{"compound": "Ga5NiSc", "space_group": "P4/mmm, no. 123", "method": "DFT (PBEsol)", "mean atomic volume [Å³/atom]": 16}
{"compound": "FePd2Co2", "space_group": "I4mm, no. 107", "method": "EAM (force field)", "single-crystal elastic constant C44 [GPa]": 94.49, "Poisson's ratio (Voigt–Reuss–Hill average)": 0.365, "vL (polycrystal) [km s⁻¹]": 5.015, "speed of sound (shear waves, polycrystal) [km s⁻¹]": 2.314, "θD from elastic constants [K]": 332.2}
{"compound": "BaBiLiSSe2", "space_group": "Cmcm", "method": "rSCAN", "remark": "doubtful: it includes the strain energy of another functional's geometry", "formation energy from the elements [eV atom⁻¹]": -1.4}
{"compound": "Mo4Ti3", "space_group": "I4/mmm, no. 139", "system": "at a pressure of 2.5 GPa", "method": "DFT (PBEsol)", "electronic DOS in a window of about ±0.2 eV centered on the Fermi energy [states/eV per atom]": 1.059}
{"compound": "YTaO4", "space_group": "Cmc21", "system": "+3% uniaxial strain along [001], other dimensions held", "method": "r2SCAN meta-GGA", "mean nearest-neighbour distance [Å]": 2.009, "d_min(Ta–first shell) [Å]": 1.873, "maximum distance from Ta to its first-shell neighbors [Å]": 2.145}
{"compound": "RhSn4", "space_group": "P3121", "system": "at 0.5 GPa", "method": "HISS", "electronic DOS in a window of about ±0.4 eV centered on the Fermi energy [states/eV per atom]": 0.228}
{"compound": "Zn2BeSe2Te", "space_group": "P3m1, no. 156", "system": "+2.25% (10-10) biaxial strain, out-of-plane dimension fixed", "method": "GLLB-SC", "me* [mₑ]": 0.14}
{"compound": "ordered MgTe0.2Se0.8", "space_group": "Immm, no. 71", "system": "-1% (100) biaxial strain", "method": "DFT (PBEsol)", "remark": "doubtful", "me* [mₑ]": 0.27}
{"compound": "ScYO4", "space_group": "Cm, no. 8", "system": "-0.5% (001) biaxial strain", "method": "r2SCAN meta-GGA", "remark": "doubtful", "me* [mₑ]": 5.13}
{"compound": "In4GeO4", "space_group": "Cmc21", "method": "HSE06 hybrid DFT", "calculated band-gap energy [eV]": 1.6}
{"compound": "LiNbO2", "space_group": "P63/mmc", "system": "+3% uniaxial strain along [1-100]", "method": "rSCAN", "calculated band-gap energy [eV]": 1.6}
{"compound": "Cd6S5Te", "space_group": "R3, no. 146", "system": "-0.5% [1-100] uniaxial strain", "method": "r2SCAN meta-GGA", "me* [mₑ]": 0.14}
{"compound": "Si2Te", "space_group": "Cmcm, no. 63", "method": "DFT-LDA", "formation energy from the elements [eV atom⁻¹]": 0.0}
{"compound": "MnTa2S2Se4", "space_group": "P3m1, no. 156", "system": "AFM stacking of FM (10-10) layers", "method": "r²SCAN+rVV10", "remark": "doubtful: it includes the strain energy of another functional's geometry", "total energy relative to the ferromagnetically initialized calculation [meV per Mn atom]": -217.0}
{"compound": "GaPtTiLi", "space_group": "F-43m, no. 216", "method": "HSE06 hybrid DFT", "strong optical absorption onset E_onset at 10 μm⁻¹ [eV]": 2.139, "reflectivity at 589 nm [%]": 52.89, "refractive index n (λ = 589 nm)": 6.319, "extinction coefficient κ (λ = 589 nm)": 0.286, "refractive index n (λ = 193 nm)": 2.173, "extinction coefficient κ (λ = 193 nm)": 2.833}
{"compound": "tetrafluorosilane (SiF4)", "space_group": "C2/c, no. 15", "method": "r²SCAN+D3(BJ)", "remark": "doubtful", "unit cell dimension a [Å]": 8.800, "b-axis lattice constant [Å]": 4.237, "c-axis length [Å]": 8.171}